First-principles data

Compound	Symmetry	Case	Functional	Remark	Result	experiment
orthorhombic Cu$_2$GeS$_2$Te	Imm2, orthorhombic	nitrogen-on-sulfur substitution, 1 in 10	DFT (r2SCAN)	-	computed max. energy gap near E$_F$ 0.433 eV; computed energy gap between occupied and unoccupied states 0.000 eV	-
NdScGe	I4/mmm	(100) surface, 6.4 Å film	SevenNet-0 (machine-learned potential)	-	surface formation energy 0.99 J/m2	-
monoclinic InTe (indium monotelluride)	C2/m, monoclinic	tin-on-indium substitution (site 2 of 3), 1 in 18	rVV10	doubtful	substitution energy 0.48 eV	-
monoclinic Cu$_2$GaInSe$_2$Te$_2$	C2, monoclinic	(100) face, 11.8 Å film	DFT (r2SCAN)	-	CBM depth below vacuum 3.79 eV	-
GaPO2S2	P1	-	hybrid DFT (HSE06)	-	computed max. energy gap near E$_F$ 4.316 eV; computed energy gap between occupied and unoccupied states 4.316 eV	-
orthorhombic Ge$_2$SiSn	Pmc2$_1$, orthorhombic	-	DFT (r2SCAN)	-	average volume per atom 24.7 Å^3/atom	-
trigonal BiGeNaTe$_3$	P3m1, trigonal	(11-20) face, 4.3 Å film	DFT (r2SCAN)	-	surface formation energy 0.19 J/m2	-
orthorhombic AsCrSe	Pca2$_1$, orthorhombic	-	DD-r2SCANH	-	computed max. energy gap near E$_F$ 1.338 eV; computed energy gap between occupied and unoccupied states 1.338 eV; maximum atom-resolved spin moment 3.109 μ_B	-
orthorhombic HfS$_4$Zr$_7$	Cmc2$_1$, orthorhombic	far pair	hybrid DFT (HSE06)	doubtful: it includes the strain energy of another functional's geometry	pair interaction energy (negative = attractive) -0.002 eV	-
orthorhombic GaIrSc	Pnma, orthorhombic	(001) face, 15.0 Å film	DFT (r2SCAN)	-	surface formation energy 1.96 J/m2	-
half-Heusler GeNiZr	F-43m, cubic	-	vdW-DF	-	m$_h$* (harmonic average over directions) 0.603 m_0	-
tetragonal Ca$_4$Ir	I4$_1$/amd, tetragonal	(001) face, 6.1 Å film	DFT (r2SCAN)	-	WF 2.98 eV	-
rhombohedral sodium niobate	R3c, rhombohedral	-	hybrid DFT (HSE06)	-	computed max. energy gap near E$_F$ 4.297 eV; computed energy gap between occupied and unoccupied states 4.297 eV	NaNbO3 (Pbcm): band gap = 3.4 eV (photoconductivity)
half-Heusler TiPtGe	F-43m	Fe substituting for Ti, 1 in 8	DFT-PBEsol	-	net μ$_{spin}$ per cell 4 μ_B; maximum atom-resolved spin moment 3.228 μ_B	-
tetragonal IrLaOSb	P4/nmm, tetragonal	(100) face, 8.4 Å film	HSEsol+SOC	doubtful: it includes the strain energy of another functional's geometry	surface formation energy 1.12 J/m2	-
PdZrSb2	-	(100) film, about 8 Å thick (on the ordered crystal's own axes), with Sn for the outermost Sb	mBEEF	-	electronic density of states near the Fermi level (within about 0.2 eV) 0.656 states/eV per atom	-
orthorhombic AlN$_4$Sc$_3$	Pmmn, orthorhombic	-	vdW-DF-C09	doubtful: it includes the strain energy of another functional's geometry	formation energy per atom -2.18 eV per atom	-
cubic double perovskite Ba$_2$O$_6$ScTa	-	-	hybrid DFT (HSE06)	-	average volume per atom 13.9 Å^3/atom	-
cubic PdRhYZn	F-43m, cubic	(110) face, 11.4 Å film	r2SCAN+D3(BJ)-ATM	-	WF 3.60 eV	-
tetragonal IrNb$_5$Rh$_4$	P4/mmm, tetragonal	-	r2SCAN+D3(BJ)	-	formation energy per atom -0.49 eV per atom	-
tetragonal In$_3$Sc$_2$Sr	P4/mmm, tetragonal	(101) face, 13.8 Å film	MACE-MPA-0 (machine-learned potential)	-	surface formation energy 0.93 J/m2	-
Y2IrGa3	P63/mmc	Al substituting for Ga, 1 in 18	HISS	-	electronic density of states near the Fermi level (within about 0.4 eV) 0.186 states/eV per atom	-
hexagonal C$_2$Hf$_4$SeSn	P-6m2, hexagonal	chlorine-on-selenium substitution, 1 in 4	hybrid DFT (HSE06)	doubtful	substitution energy 0.98 eV	-
monoclinic Nb$_3$Ni$_5$Sb$_5$	C2, monoclinic	-	hybrid DFT (HSE06)	-	computed band-gap energy 0.71 eV	-
Gd2S3-type scandia	-	(100) face, 5.6 Å film	DFT-PBEsol	-	ionization energy 6.82 eV	-
trigonal Al$_3$Au$_2$CuHf$_3$	P31m, trigonal	neutral gold antisite on the aluminum site, 27-atom cell	hybrid DFT (HSE06)	-	electronic density of states near the Fermi level (within about 0.4 eV) 0.259 states/eV per atom	-
Pb₃SSeTe	C2/m, #12	(110) face, thickness t = 12.4 Å	hybrid DFT (HSE06)	-	computed band-gap energy 1.46 eV	-
Sc5N4	R-3m	P substituting for N (site 1 of 2), 25% P	HLE17	-	electronic density of states near the Fermi level (within about 0.4 eV) 0.395 states/eV per atom	-
monoclinic Cd$_2$HgO$_3$	Cm, monoclinic	neutral vacancy on the mercury sublattice, 30-atom cell	PBEsol0	-	computed max. energy gap near E$_F$ 0.832 eV; computed energy gap between occupied and unoccupied states 0.832 eV; net μ$_{spin}$ per cell 2 μ_B; maximum atom-resolved spin moment 0.734 μ_B	-
trigonal Al$_5$N$_6$Sc	P3m1, trigonal	neutral vacancy on the aluminum sublattice (site 4 of 5), 48-atom cell	DFT-PBEsol	doubtful	computed max. energy gap near E$_F$ 1.180 eV	-
WAs	I41md	(110) surface, 4.7 Å film	DFT-PBEsol	-	surface formation energy 1.25 J/m2	-
orthorhombic Ga$_2$PSb	Pmn2$_1$, orthorhombic	-	DFT (r2SCAN)	-	average volume per atom 24.2 Å^3/atom	-